With HSE06 hybrid DFT, we obtain for Au on Si's site near the interface of pseudomorphic Si0.75Ge0.25 on Si(001) (2.0 Å into Si from interface 1, 4-fold Si-coordinated site) (remark: one site in one model; shallow levels aren't counted) a stable charge with the Fermi level at the VBM of Si0.75Ge0.25 of 1 e and a stable charge with the Fermi level at the CBM of Si0.75Ge0.25 of -2 e.